Computed values

formula	symmetry	theory	remark	computed absorption threshold measured from the band-gap energy [eV]	direct absorption edge (α = 10 μm⁻¹) [eV]	absorption coefficient at 589 nm from direct transitions [per μm]	limiting efficiency of a 0.5-micrometre-thick solar cell based on the direct absorption spectrum [%]
Li4K2AsP	Pmm2	r2SCAN shifted to the HSE06 gap	-	0.56	2.80	1.5	20.1
AuAlSe2	C2	r2SCAN+rVV10 shifted to the HSE06 gap	-	0.34	3.44	0.00	6.6
NpY2K3S6	C2/m	r2SCAN+rVV10 shifted to the HSE06 gap	-	0.13	2.63	0.038	18.0
UPdBa2S6	C2/m	r2SCAN+rVV10 shifted to the HSE06 gap	-	0.34	1.85	20	23.1
YBi2O4I	P4/mmm	r2SCAN shifted to the HSE06 gap	-	0.53	3.57	0.00	6.5
In2Cu2SeS3	C2	r2SCAN shifted to the HSE06 gap	-	0.04	2.30	8.6	31.7
diyttrium triselenide	P21/m	r2SCAN+rVV10 shifted to the HSE06 gap	-	0.44	3.17	0.00	9.3
IrSc2Sr3O9	P-3m1	r2SCAN shifted to the HSE06 gap	-	0.31	2.05	32	21.4
SbAtBr2	C2/m	r2SCAN shifted to the HSE06 gap + SOC	-	0.07	2.22	4.7	24.2
Rb2SeI4	I4/mmm	r2SCAN+rVV10 shifted to the HSE06 gap	-	0.59	2.96	0.00	6.8
Np3RhTl2O12	P1	r2SCAN shifted to the HSE06 gap	-	0.00	1.47	0.026	26.1
ThSm3K3Se8	R-3m	r2SCAN+rVV10 shifted to the HSE06 gap	4f levels left out	0.42	3.37	0.00	2.9